Simulation summary

DFT-PBE run on CsCl-type RuTi finished: electronic density of states near the Fermi level (within about 0.4 eV) = 0.298 states/eV per atom
r²SCAN+rVV10 run on monoclinic WMoP3As (space group Cm), Se replacing As (Se_As), doped with 25% selenium finished: electronic density of states near the Fermi level (within about 0.4 eV) = 0.362 states/eV per atom
DFT (r2SCAN) run on WMo2C3 (space group P-6m2), V substituting for Mo, 1 in 8 finished: electronic density of states near the Fermi level (within about 0.4 eV) = 0.247 states/eV per atom
LAK run on Fe14CoPd (space group Pm-3m) finished: electronic density of states near the Fermi level (within about 0.4 eV) = 0.520 states/eV per atom, spin polarization ratio near the Fermi energy = -60.61 %, maximum spin magnetic moment on a single atom = 2.889 Bohr magnetons
DFT (r2SCAN) run on rhombohedral Sc3BIn (space group R-3m), N replacing B (N_B), 1 out of 7 (remark: doubtful) finished: electronic density of states near the Fermi level (within about 0.4 eV) = 0.593 states/eV per atom
DFT-PBE run on monoclinic ordered W0.2Mo0.8 (space group C2/m), Ta replacing Mo (Ta_Mo) (next to 6 Mo and 2 W), doped with 6.25% tantalum finished: electronic density of states near the Fermi level (within about 0.4 eV) = 0.557 states/eV per atom
DFT-PBEsol run on Hf2ZrC2N (space group P3m1), neutral C interstitial, under +2.4% of biaxial strain in the (0001) plane, 24-atom cell finished: electronic density of states near the Fermi level (within about 0.4 eV) = 0.230 states/eV per atom
DFT-PBEsol run on HfNbS4 (space group P-3m1), Sc substituting for Hf, 1 in 4 finished: electronic density of states near the Fermi level (within about 0.4 eV) = 0.399 states/eV per atom
DFT (r2SCAN) run on KCuF3 (space group Pm-3m), Au substituting for Cu, 25% Au finished: electronic density of states near the Fermi level (within about 0.4 eV) = 0.305 states/eV per atom
DFT-PBE run on L10 PtPd, -0.75% biaxial strain in the (001) plane (remark: doubtful) finished: electronic density of states near the Fermi level (within about 0.4 eV) = 1.558 states/eV per atom
DFT (LDA) run on trigonal InGaAsSb (space group P3m1), S replacing As (S_As), 1 out of 9 finished: electronic density of states near the Fermi level (within about 0.4 eV) = 0.182 states/eV per atom
DFT (r2SCAN) run on Hf2InC MAX phase (space group P63/mmc), neutral In vacancy, 32-atom cell finished: electronic density of states near the Fermi level (within about 0.4 eV) = 0.350 states/eV per atom
PW91 run on orthorhombic TaNbAsP (space group Imm2) finished: electronic density of states near the Fermi level (within about 0.4 eV) = 0.230 states/eV per atom
AM05 run on monoclinic Hf4ZrTi2IrSi8 (space group Pm) finished: electronic density of states near the Fermi level (within about 0.4 eV) = 0.441 states/eV per atom
DFT-PBEsol run on orthorhombic TaWMo2P4 (space group Amm2), neutral Mo vacancy (V_Mo) (site 2 of 2), supercell of 24 atoms finished: electronic density of states near the Fermi level (within about 0.4 eV) = 0.348 states/eV per atom
LAK run on YIn3N4 (space group Pm-3m), neutral Y vacancy, 32-atom cell finished: electronic density of states near the Fermi level (within about 0.4 eV) = 0.568 states/eV per atom